First-principles data

Compound, Functional, Remark, Thermochemical threshold energy at 0 K [eV]
the gas-phase ion-pair formation e⁻ + BMe2Et → BMe2⁺ + C2H5⁻ + e⁻, B2GP-PLYP-D3(BJ)//ωB97X-D3(BJ), not checked against measurements, 10.49